Simulation summary

Task: estimate the r2SCAN result for the (Si_Ga–Va_Ga) defect complex in gallium monophosphide (GaP) (charge -2, Cs symmetry, local vibrational mode: the 3rd highest of 4).
Answer: isotopic shift Δν in the harmonic approximation (³⁰Si relative to ²⁸Si at the Si atom of the defect) -7.5 1/cm

Task: estimate the CCSD(T)//ωB97X-D3(BJ) result for the gas-phase protolysis Al(CH3)F2 + HF → AlF3 + CH4 (remark: the same calculation in ωB97M-V missed its lab check on activation energies).
Answer: ΔH‡ (298 K, singlet path, vs. separated reactants) -19.0 kJ/mol

Q: What does ωB97M-V/SMD//B3LYP-D4 give for the second intermediate in the aqueous oxidation of the Si-H bond of SiH(GeH3)(OH)-H (a cluster model of SiGe) by peracetic acid (3 further explicit waters, etchant at 1 mol/L, multistep oxidation; at this point: adduct)?
A: The Wiberg bond order (WBO) of the silicon–hydrogen bond to the leaving group is 0.92, the IAO partial charge of the central Si is 0.84 e and the leaving-hydrogen IAO charge is -0.16 e.

Q: What does RPBE//rev-vdW-DF2 give for the Rh(CH2CHCH2)(CO)2* + O* → Rh(CH2CHCH2)(CO)* + CO2* step on the (100) surface of Rh (remark: the saddle is only one stage's, and another may be higher; DFT didn't follow the whole path)?
A: The activation barrier from reactants adsorbed at infinite separation is 1.08 eV.

Task: estimate the r2SCAN+rVV10 result for Fe5 cluster on freestanding monolayer MoS2 with one in 16 top S atoms missing (putative global minimum, unreacted with the surface) (remark: this method missed its lab check; each separated part has a vacancy of its own; rests on an intact structure that is metastable against reacting with the surface).
Answer: adatom detachment energy (one atom, final state an isolated adatom) -0.15 eV and fragmentation energy into adsorbed clusters of 3 and 2 atoms 0.73 eV

Task: estimate the r2SCAN on r2SCAN+rVV10 geometries result for an unsupported (111) nanosheet comprising 8 cationic layers of orthorhombic Pbcn-Hf0.5Zr0.5O2 (indices in the a, b, c = 4.9, 5.7, 5.2 Å setting, Hf/Zr alternating plane by plane, adsorbate-free) (remark: not checked against measurements; it may have no barrier to the lower form; only metastable).
Answer: surface energy per unit area (mean of both faces) 1.4 J/m², ΔE vs. bulk monoclinic (P21/c) 371.7 meV per cation and magnitude of the vacuum-level offset between the two faces 0.25 eV

Task: estimate the ωB97X-D3(BJ) result for the product complex of the gas-phase protolysis Ta((CH3)3CN)(N(CH3)2)3 + (CH3)3CNH2 → Ta((CH3)3CNH)((CH3)3CN)(N(CH3)2)2 + HN(CH3)2 (singlet).
Answer: Ta–N distance (bond broken in the reaction) 2.48 Å, Ta-N Mayer bond order (bond broken by the reaction) 0.26, H–N distance (bond broken in the reaction) 2.79 Å, H-N Mayer bond order (bond broken by the reaction) 0.00, Ta–N distance (bond formed in the reaction) 2.06 Å and MBO(Ta–N) for the bond formed during the reaction 1.04

Task: estimate the PBEsol on HSE06 geometries result for La on Al's site next to a vacancy of O in α-Al2O3 (R-3c) (charge +1, spin 1/2, about C1 symmetry, nucleus: Al with 5 O at 1.81 to 1.96 Å, with the most spin).
Answer: quadrupole coupling constant C_Q(²⁷Al) 2.80 MHz and Voronoi spin population of the atom 0.246 electrons

Task: estimate the r2SCAN+rVV10 result for one N2 molecule in vitreous GeS2 (saddle-point configuration at one amorphous cell's bottleneck, nearest atom 2.5 Å from the bottleneck center in the gas-free matrix, minimum penetrant–matrix distance N–S 2.93 Å) (remark: a learned potential made the glass).
Answer: q_Bader(molecule) -0.05 e, bond length of the molecule 1.114 Å, largest shift in position of a host atom 0.74 Å and ΔE_strain of the amorphous host 0.31 eV

Task: estimate the HSE06 on r2SCAN geometries result for O_i at a pure-edge threading dislocation with b = 1/3⟨11-20⟩ in gallium mononitride (GaN) (P63mc, no. 186) (Burgers vector 1/3⟨11-20⟩, line along [0001], glide plane (1-100), core structure: 5/7 ring, one defect per 10.4 Å of line) (remark: the same calculation in r2SCAN missed its lab check in Si).
Answer: E_b to the dislocation (E_b > 0 attractive), E_F − E_VBM = 1.6 eV 4.07 eV and E_b to the dislocation (E_b > 0 attractive), E_F − E_VBM = 2.8 eV 4.12 eV

Q: What does LAK on r2SCAN geometries give for a Ga atom (neighbours O at 1.88, 1.89, 1.93 and 1.98 Å; H at 1.68 Å; nearest metal Ga at 2.78 Å; 1.68 Å from the defect) at interstitial H (charge -1; as H on metal; nearest metals Ga at 1.7 Å, Ga at 1.8 Å, Ga at 2.8 Å, Ga at 3.0 Å and Ga at 3.6 Å) in amorphous ternary oxide containing gallium and zinc in a mole ratio of 5 to 1 (remark: such values missed their lab check; a learned potential made the glass; usually not the lowest form at this charge; includes a lasting rearrangement of the glass)?
A: The gallium-71 quadrupolar coupling C_Q is 23.7 MHz and the η_Q is 0.10.

Task: estimate the HISS result for the point defect Mo_Al in aluminium nitride (AlN) (total spin moment of 4 μB in the -1 charge state and 5 μB in the -2 charge state).
Answer: ΔQ (-1/-2) 3.15 amu^½ Å and largest atom displacement on changing charge state, -1/-2 0.29 Å

Q: What does r2SCAN + Landauer transport give for Mn-for-Si substitution at the (101) twin boundary of MnP-structure NiSi (0.99 solute atoms/nm²) (remark: this method missed its lab check on pure metals' clean boundaries; a lower structure may exist; what a magnetic solute adds depends strongly on the functional; may not be converged)?
A: The ΔRA relative to the clean boundary is 0.43 fΩ m², the specific resistance is 2.10 fΩ m², the mean electron reflectance is 56.7 % and the Landauer–Büttiker conductance per unit area is 0.2699 ×10¹⁵ S/m².

Q: What does rev-vdW-DF2//r2SCAN+rVV10 give for the etch step (*N)2(*NH)SiF + H2O(g) → (*N)2SiF(OH)···*NH2 (H2O adding across the Si-N back bond (to *NH)) on amorphous Si3N4 functionalized with NH2 (4.3/nm²) and NH (4.3/nm²) (Si bound before reaction to one F (1.61 Å) and three N (1.70, 1.78 and 1.82 Å), 1.16 nm² in-plane cell) (remark: r2SCAN+rVV10 missed its lab check on barriers; its edge-sharing tetrahedra may be unusually reactive; one patch of a glass that a learned potential made; one site of one small amorphous model; the surface is metastable, as it has a lower form)?
A: The activation energy E_a with respect to the adsorbed reactant state is 2.19 eV and the ΔE‡ measured from the separated reactants is 1.55 eV.

Q: What does r2SCAN ΔSCF on r2SCAN+rVV10 geometries give for an I atom (bonded to Si, and to Hf of the surface; accepting an H bond from O) of intact adsorbed SiI4 on a-HfO2 (6.7 OH/nm²) (adsorption density 0.84 nm⁻²) (remark: not checked against measurements; one small patch, and a learned potential made the glass; at best metastable, as a reacted form is lower)?
A: The E_B(I 3d5/2) − E_B(I 3d5/2, I bonded to Si in SiI4 gas) is -3.18 eV, the initial-state component of the I 3d5/2 binding energy shift with respect to I bound to Si in gaseous SiI4 is -2.00 eV and the final-state relaxation contribution to the I 3d5/2 chemical shift from iodine bonded to silicon in the free SiI4 molecule is -1.18 eV.

Q: What does HSE06 on r2SCAN geometries give for S substituting for Te at the Te core of a 30° Shockley partial in cadmium(II) telluride (CdTe) (F-43m, no. 216) (1/6⟨112⟩ Burgers vector, ⟨110⟩ line direction, (111) glide plane, lowest-energy core among those tried, defects 18.5 Å apart along the line) (remark: the same calculation in r2SCAN missed its lab check in Si)?
A: The defect–dislocation interaction energy at defect charge q = 0, with attraction counted as positive is 0.16 eV.

Q: What does rev-vdW-DF2 on r2SCAN+rVV10 geometries give for the reaction Si-O + NH3 → Si-NH2 + H-O of one molecule with one Si-O bond in amorphous La2Si2O7 (at one 1.61 Å bond picked as typical, with the attacked Si bonded to 4 O, and the leaving O to 1 Si and 2 La at angles of 95° and 139° to the bond) (remark: barely checked against measurements; a learned potential made the glass; other bonds change too; probably about 0.2 eV too low, to judge by coupled cluster on molecules; the search is unsure in glasses with a metal; the attacked bond doesn't fully break)?
A: The energy of the transition state with respect to the separated reactants (free molecule and glass) is 2.29 eV.

Q: What does HSE06 on r2SCAN geometries give for cleavage on the (001) plane of Bi2O2Se (I4/mmm) (anti-ThCr2Si2-type structure, with a stepped cut in a cell of 3.89 × 7.79 Å) (remark: not checked against measurements; the clean faces are a reconstruction, which may need heat to form; may depend on the slab's thickness)?
A: The work of cleavage into two relaxed surfaces with the energetically most favourable structure found at the r2SCAN level is 0.737 J/m².

Task: estimate the r2SCAN result for a hydroxyl's H at interstitial H (charge +1) in amorphous ternary oxide containing indium and zinc in a mole ratio of 1 to 3 (remark: such values missed their lab check, which had only other elements; a learned potential made the glass; some sites include a lasting rearrangement of the glass).
Answer: ²H nuclear quadrupole coupling constant C_Q (mean absolute value, 31 sites) 0.217 MHz, unsigned quadrupolar coupling C_Q of the ²H nucleus, lowest value among 31 sites 0.078 MHz, highest absolute value of C_Q(²H) across 31 sites 0.296 MHz, 1σ variation over 31 sites in the unsigned ²H NMR quadrupolar coupling C_Q 0.056 MHz, ²H nuclear quadrupole coupling constant C_Q for H on O coordinated to 2 In and 1 Zn (mean absolute value, 6 sites) 0.192 MHz and ²H nuclear quadrupole coupling constant C_Q for H on O coordinated to 1 In and 1 Zn (mean absolute value, 4 sites) 0.196 MHz

Task: estimate the r2SCAN+rVV10 result for wurtzite ZnO alloyed with Na and Sc at 8.33% and 8.33% of the cation sites, respectively (zero pressure, one Zn40Na4Sc4O48 SQS).
Answer: effective coordination number of Zn 3.9, mean bond length around Zn 1.967 Å, effective coordination number of Na 3.9, mean bond length around Na 2.209 Å, effective coordination number of Sc 4.1 and mean bond length around Sc 2.003 Å

Q: What does r2SCAN give for ZnO (space group P6_3mc) doped with 5.9×10²⁰ cm⁻³ of Bi replacing 1.39% of the Zn atoms (without spin-orbit coupling, periodic arrangement of neutral dopant atoms, undoped bulk r2SCAN cell dimensions) (remark: the same calculation in HSE06 missed its lab check)?
A: The Moss–Burstein shift from rigid-band filling of the pure host to the same electron concentration is 0.956 eV, the m*_opt (undoped host, rigid bands, same electron concentration) is 0.395 m₀ and the unscreened plasma energy of the undoped host in the rigid-band approximation at the same electron concentration is 1.43 eV.

Q: What does r2SCAN ΔSCF on r2SCAN+rVV10 geometries give for a Cl atom (in Cl2Zr; bonded to Zr) of the adsorbed product of the step O-H* + O-ZrCl3* → (O)2ZrCl2* + HCl (earlier: ZrCl4 binds at O-H and loses Cl as HCl) on amorphous InGaZnO4 with 6.9 OH per nm² (coverage 0.86 per nm²) (remark: not checked against measurements; one small patch, and a learned potential made the glass; the surface is metastable, as it has a lower form; the product may have lower forms)?
A: The E_B(Cl 2p3/2) − E_B(Cl 2p3/2, Cl bonded to Zr in ZrCl4 gas) is -3.35 eV, the initial-state component of the Cl 2p3/2 binding energy shift with respect to Cl bound to Zr in gaseous ZrCl4 is -2.50 eV and the final-state relaxation contribution to the Cl 2p3/2 chemical shift from chlorine bonded to zirconium in the free ZrCl4 molecule is -0.85 eV.

Task: estimate the r2SCAN result for Be diffusing by the vacancy mechanism in RuTi (Pm-3m, no. 221) (substitutional on the Ti site, paired with V_Ti) (remark: not checked against measurements; may not be converged with the cell's size).
Answer: vacancy–solute binding energy, positive for attraction -0.27 eV

Q: What does r2SCAN+rVV10 give for antipolar orthorhombic HfO2 (Pbca) with 6.25% of the cations replaced by Al and 3.12% of the anions by H (zero pressure, one Hf30Al2O62H2 SQS) (remark: not checked against measurements)?
A: The pseudocubic lattice parameter, shortest axis is 4.973 Å, the median of the three pseudocubic lattice parameters is 5.012 Å and the largest of the three pseudocubic cell lengths is 5.187 Å.

Task: estimate the HSE06 result for the (Ca_Ga–Fe_Ga) defect complex in β-gallium sesquioxide (charge +1, spin 3/2, on the Ga site with 6 O at a mean 2.00 Å and the Ga site with 6 O at a mean 2.00 Å, about C1 symmetry, nucleus: O with 1 Fe at 1.87 Å and 2 Ga at 1.89 to 1.93 Å, 1.87 Å from the atom with the most spin) (remark: the ground state is unsure).
Answer: oxygen-17 hyperfine interaction tensor eigenvalue closest to zero 1.91 MHz, intermediate-magnitude principal value of the ¹⁷O hyperfine tensor -6.25 MHz, largest-magnitude principal value of the ¹⁷O hyperfine tensor -15.3 MHz and core spin-polarisation contribution to A_iso(¹⁷O) 1.34 MHz

Q: What does transition-state theory with Eckart tunneling on ωB97M-V//ωB97X-D3(BJ) give for the gas-phase abstraction by OH from Ru(cymene)(chd), giving Ru(cyclo[C(CH(CH2)(CH3))CHCHC(CH3)CHCH])(chd) and H2O (chd: 1,3-cyclohexadiene, cymene: p-cymene) (remark: not checked against measurements)?
A: The log10 of the reaction efficiency k/k_coll at 100 °C in the high-pressure limit is -4.0, the log10 of the reaction efficiency k/k_coll at 200 °C in the high-pressure limit is -4.0, the log10 of the reaction efficiency k/k_coll at 300 °C in the high-pressure limit is -4.0 and the log10 of the reaction efficiency k/k_coll at 400 °C in the high-pressure limit is -4.0.

Q: What does harmonic transition-state theory on optB88-vdW//rev-vdW-DF2 give for the reaction MoH2(EtCp)2* → MoH2(cyclo[C(CH2CH2)CHCHCHCH])(EtCp)* + H* on Mo(110) precovered with 1.7 (EtCp) per nm² (surface cell area 1.75 nm²) (remark: the same calculation in rev-vdW-DF2 missed its lab check on clean surfaces' barriers; may be too fast, as any rise to the separated fragments isn't counted)?
A: The log10 of the reactive uptake coefficient at 300 °C, excluding site blocking by the layer is 0.0.

Task: estimate the PBEsol result for zinc blende Al0.75Sc0.25N with Hf on 4.17% of the cation sites and C on 4.17% of the anion sites (stress-free, one quasi-random Al34Sc12Hf2C2N46 cell) (remark: the same calculation in HSE06 missed its lab check).
Answer: calculated VBM–CBM gap (counting any defect levels) 2.2 eV

Task: estimate the ωB97M-V//r2SCAN+rVV10 result for the ligand transfer F* + Al(CH3)3 → CH3* + AlF(CH3)2, which hands CH3 to a top Al atom (originally bonded to 5 F) on (11-20) surface of α-AlF3 (1.39 nm² surface cell) (remark: not checked against measurements).
Answer: ΔE of the deepest bound state found vs. the separated reactants -2.74 eV and ΔE from the most strongly bound state found to the isolated products 2.39 eV

Q: What does DD-r2SCAN + one-dimensional multiphonon theory with HSE06 coupling give for the point defect Nb_Zr in baddeleyite (zirconium(IV) oxide) (total spin moment of 1 μB in the 0 charge state and 2 μB in the -1 charge state) (remark: from an extrapolated curve; such values missed their lab check badly, and real capture can be far faster)?
A: The direct MPE electron capture cross section at 300 K (initial charge 0) is 2.4e-15 cm².

Q: What does r2SCAN+rVV10//rev-vdW-DF2 give for the surface reaction Ir(CH2CCH2)(CO)3(ads) → Ir(CO)3(ads) + CH2CCH2(ads) on CH3C-covered Ir(111) (6.2 CH3C per nm²) (surface cell area 1.61 nm²) (remark: this method puts whole depositions too far uphill; an adsorbed state may be short-lived)?
A: The Δ_rE for separately adsorbed species is -0.75 eV.

Q: What does RPBE give for Pd_n (n = 3) on O-precovered W(110) (½ ML O in threefold hollows, 2×1 periodicity) (putative global minimum, unreacted with the surface) (remark: the same calculation in r2SCAN+rVV10 missed its lab check; rests on an intact structure that is metastable against reacting with the surface)?
A: The binding energy per atom relative to isolated adatoms (positive = bound) is 0.08 eV, the adatom detachment energy (one atom, final state an isolated adatom) is 0.17 eV and the average binding energy per atom of the supported cluster, free-atom reference (positive = bound) is 3.15 eV.